r²SCAN+rVV10 gives Zn11SnTe8Se4 (P1) a K_0 of 48 GPa.
r²SCAN predicts that ordered MgSe0.5S0.5 (P-6m2, #187) has a computed direct gap E_g^dir of 3.49 eV.
r²SCAN gives the (101) AgTiO2F surface (I4/mcm, #140) (a different cut) (remark: perhaps lowered by a distortion) an E_surf of 0.8 J m-2.
r²SCAN+rVV10 predicts that Li4MgIn2SiTe4Se4 (P-42m, #111) has a K_0 of 34 GPa.
HSE06 predicts that Th2TeSe3 (Pmn21) has a computed bandgap of 0.6 eV.
r²SCAN+rVV10 gives Na2Li7Mg3Au6In3Sn3 (P3m1, #156) a Wulff-averaged surface energy of 0.61 J m-2, a fractional area of the dominant set of symmetry-equivalent faces on the Wulff polyhedron of 51 %, a degree of flatness of the equilibrium particle shape of 2.01, an elongation ratio of the Wulff shape of 1, a particle sphericity from the Wulff construction of 0.81 and a formation energy of a 5 nm nanoparticle of -0.366 eV atom⁻¹.
r²SCAN+rVV10 predicts that Pt2BiSb (Pmma) has a density of 13.81 g/cm3, an E_hull (compound itself excluded from the hull) of 7 meV per atom, a cohesive energy per atom of 4.74 eV atom⁻¹ and a DOS(E_F) of 0.45 per eV per atom.
HSEsol predicts that ordered ZnTe0.8Se0.2 (I-4, #82) has a computed direct gap E_g^dir of 2.19 eV, a density of 5.69 g/cm3 and an E_hull (compound itself excluded from the hull) of 9 meV per atom.